Calculated properties

| formula | space group | case | functional | lowest Γ-point phonon frequency excluding acoustic modes (imaginary reported as negative) [cm-1] |
|---|---|---|---|---|
| Cs2LiOCl | P4/mmm, no. 123 | - | PET-MAD-S 1.6 (machine-learned potential) | -33.91 |
| antiperovskite Sr3PbO | - | +2% biaxial strain in the (110) plane | DFT-r2SCAN | 56.58 |